crystal	symmetry	system	functional	result
Cs2W3Mo3Te3Se3	P-6	temperature: 300	r²SCAN+rVV10	phonon thermal conductivity along the c axis at room temperature from r2SCAN Boltzmann transport calculations 4.51 W/mK
CuBe2GaTe4	No. 121	temperature: 300	r²SCAN	phonon thermal conductivity along the c axis at room temperature from r2SCAN Boltzmann transport calculations 16.98 W/mK; r2SCAN gain in phonon thermal conductivity at room temperature with all elements monoisotopic 5.8 %
Y2WMoB8	Pmc21	temperature: 300	r²SCAN	phonon thermal conductivity along the c axis at room temperature from r2SCAN Boltzmann transport calculations 34.23 W/mK
ZnBeSe2	No. 122	temperature: 300	r²SCAN+rVV10	phonon thermal conductivity along the c axis at room temperature from r2SCAN Boltzmann transport calculations 18.18 W/mK
BeNiO2	No. 131	temperature: 300, grain: 20	r²SCAN	phonon thermal conductivity along the c axis at room temperature from r2SCAN Boltzmann transport calculations 91.14 W/mK
ZnGa2SiN4	No. 121	temperature: 300, grain: 20	r²SCAN	phonon thermal conductivity along the c axis at room temperature from r2SCAN Boltzmann transport calculations 73.78 W/mK
AlGeP	No. 156	temperature: 300	r²SCAN	phonon thermal conductivity along the c axis at room temperature from r2SCAN Boltzmann transport calculations 29.94 W/mK; r2SCAN gain in phonon thermal conductivity at room temperature with all elements monoisotopic 8.0 %
GaAl3O6	Cm	temperature: 300, grain: 20	r²SCAN	phonon thermal conductivity along the c axis at room temperature from r2SCAN Boltzmann transport calculations 20.20 W/mK